Q: What does PET-OMAD-S (machine-learned potential) give for tetragonal Pd₆InSb (P4/mmm)?
A: The shear modulus (Hill average) is 60.02 GPa, the Young's modulus (Hill average) is 160.7 GPa, the elastic constant C11 is 254.1 GPa, the elastic constant C12 is 107.9 GPa, the elastic constant C13 is 135.4 GPa and the elastic constant C33 is 227.1 GPa.

Task: estimate the PET-OMat-S (machine-learned potential) result for monoclinic Ta₃W₂ (C2/m).
Answer: shear modulus (Hill average) 59.28 GPa, Young's modulus (Hill average) 163.3 GPa, Poisson's ratio (Hill average) 0.378, longitudinal speed of sound in a polycrystal 4.156 km/s, transverse speed of sound in a polycrystal 1.842 km/s and elastic Debye temperature 239.3 K
In experiments on Ta0.60W0.40 (alloy, A2 (bcc), Im-3m), the Debye temperature is 291 K (calorimetric, low-temperature limit). In experiments on Ta0.6W0.4 (alloy, Im-3m), the Young's modulus is 290 GPa (polycrystal, powder metallurgy, read from smoothed curve).

Task: estimate the GFN1-xTB (tight binding) result for orthorhombic InAl₅P₆ (C222).
Answer: shear modulus (Hill average) 33.76 GPa, Young's modulus (Hill average) 87.19 GPa, Poisson's ratio (Hill average) 0.291, Vickers hardness (empirical estimate) 5.097 GPa, longitudinal speed of sound in a polycrystal 6.514 km/s and transverse speed of sound in a polycrystal 3.534 km/s

Task: estimate the SevenNet-0 (machine-learned potential) result for orthorhombic MgTiPd₄ (Cmmm) (remark: doubtful: it relaxed to a cell whose proportions differ from the given one's by over 8%).
Answer: shear modulus (Hill average) 21.86 GPa, Young's modulus (Hill average) 62.30 GPa, Poisson's ratio (Hill average) 0.425, longitudinal speed of sound in a polycrystal 4.375 km/s, transverse speed of sound in a polycrystal 1.579 km/s and elastic Debye temperature 213.2 K

Task: estimate the MACE-MPA-0 (machine-learned potential) result for ScMn2Zn4 (I4/mmm) (remark: not the ground state).
Answer: shear modulus (Hill average) 40.11 GPa, Young's modulus (Hill average) 99.62 GPa, elastic constant C11 127.8 GPa, elastic constant C12 63.59 GPa, elastic constant C13 32.56 GPa and elastic constant C33 87.58 GPa

Q: What does DFT (PBEsol) give for hexagonal Sc₂Co₃Si (P6₃/mmc)?
A: The shear modulus (Hill average) is 86.97 GPa, the Young's modulus (Hill average) is 223.1 GPa, the elastic constant C11 is 316.2 GPa, the elastic constant C12 is 90.07 GPa, the elastic constant C13 is 107.6 GPa and the elastic constant C33 is 296.3 GPa.

Q: What does r2SCAN+rVV10 give for monoclinic Sn₃Br₈ (P2₁/c)?
A: The shear modulus (Hill average) is 8.69 GPa, the Young's modulus (Hill average) is 22.44 GPa and the Poisson's ratio (Hill average) is 0.291.

Q: What does PET-OMat-S (machine-learned potential) give for HfZr6In (Amm2)?
A: The shear modulus (Hill average) is 34.70 GPa, the Young's modulus (Hill average) is 91.62 GPa, the highest zone-centre vibration of the computed cell is 170.2 cm⁻¹, the energy relative to the P4/mmm order is 5.721 meV/atom, the Poisson's ratio (Hill average) is 0.320 and the longitudinal speed of sound in a polycrystal is 4.149 km/s.

Task: estimate the vdW-DF3-opt2 result for hexagonal BiSeBr (P6₃mc).
Answer: shear modulus (Hill average) 12.58 GPa, Young's modulus (Hill average) 32.04 GPa, elastic constant C11 53.33 GPa, elastic constant C12 20.79 GPa and elastic constant C13 13.10 GPa

Task: estimate the SevenNet-l3i5 (machine-learned potential) result for rhombohedral CaBi₂NbO₆ (R3).
Answer: shear modulus (Hill average) 22.11 GPa, Young's modulus (Hill average) 58.83 GPa, elastic constant C11 128.4 GPa, elastic constant C12 88.26 GPa, elastic constant C13 38.10 GPa and elastic constant C33 46.22 GPa

Q: What does PET-OMat-S (machine-learned potential) give for tetragonal TaRh (P4/nmm)?
A: The shear modulus (Hill average) is 57.13 GPa, the Young's modulus (Hill average) is 156.9 GPa, the elastic constant C11 is 256.3 GPa, the elastic constant C12 is 226.1 GPa, the elastic constant C13 is 164.8 GPa and the elastic constant C33 is 244.6 GPa.

Task: estimate the rev-vdW-DF2 result for zinc-blende CdSe.
Answer: shear modulus (Hill average) 13.74 GPa, Young's modulus (Hill average) 37.66 GPa, energy relative to the NiAs type structure -110.2 meV/atom, Poisson's ratio (Hill average) 0.370 and longitudinal speed of sound in a polycrystal 3.494 km/s
As measured, CdSe (F-43m) has a Young's modulus of 53 GPa (film, on GaSb (211)B substrate, nanoindentation). As measured, CdSe (P63mc) has a shear modulus of 15.3 GPa, a Poisson's ratio of 0.37 and a longitudinal speed of sound of 3.86 km/s (300 K).

Q: What does MACE-MPA-0 (machine-learned potential) give for monoclinic Cu₄Sn₂Te₅S (Cm)?
A: The shear modulus (Hill average) is 6.06 GPa, the Young's modulus (Hill average) is 16.31 GPa, the Poisson's ratio (Hill average) is 0.345, the longitudinal speed of sound in a polycrystal is 2.113 km/s, the transverse speed of sound in a polycrystal is 1.028 km/s and the elastic Debye temperature is 113.2 K.

Q: What does DFT (r2SCAN) give for monoclinic RbAlP (C2/m) (at the lattice parameters of RbInP)?
A: The shear modulus (Hill average) is 11.49 GPa, the Young's modulus (Hill average) is 26.77 GPa, the Poisson's ratio (Hill average) is 0.165, the longitudinal speed of sound in a polycrystal is 3.243 km/s and the transverse speed of sound in a polycrystal is 2.054 km/s.

Task: estimate the PET-OMAD-S (machine-learned potential) result for cubic Nb₃Se (Pm3̄n).
Answer: shear modulus (Hill average) 80.80 GPa, Young's modulus (Hill average) 207.4 GPa, elastic constant C11 279.8 GPa, elastic constant C12 99.87 GPa, elastic constant C44 75.20 GPa and Poisson's ratio (Hill average) 0.284

Q: What does PET-OMat-S (machine-learned potential) give for tetragonal Cs₂TiClBr₅ (I4mm)?
A: The shear modulus (Hill average) is 4.19 GPa, the Young's modulus (Hill average) is 10.64 GPa, the elastic constant C11 is 13.69 GPa, the elastic constant C12 is 3.40 GPa, the elastic constant C13 is 5.55 GPa and the elastic constant C33 is 12.48 GPa.